| Crystal | Functional | Hirshfeld charge on the W in the first product [e] | O-H distance (new bond in the second product) [Å] | O-H Mayer bond order (new bond in the second product) | Hirshfeld charge on the O in the second product [e] |
|---|---|---|---|---|---|
| gas-phase abstraction WH2Cp2 + O → WHCp2 + OH | ωB97X-D3(BJ) | 0.20 | 0.98 | 0.99 | -0.17 |